Computed values

V_Ga-H complex near the interface of Al2O3 on As-terminated In0.5Ga0.5As(001), 5.4 Å into the In0.5Ga0.5As from interface 1, the upper As-terminated (001) face of In0.5Ga0.5As against Al2O3; r2SCAN (remark: one site in one model; one charge is only metastable; includes a wider rearrangement of the stack; the same calculation in HSE06 missed its lab check); transition level above valence band of In0.5Ga0.5As (+2/+1): -0.08 eV; transition level above valence band of In0.5Ga0.5As (+2/0): -0.06 eV; transition level above valence band of In0.5Ga0.5As (+1/0): -0.04 eV; transition level above valence band of In0.5Ga0.5As (0/-1): -0.03 eV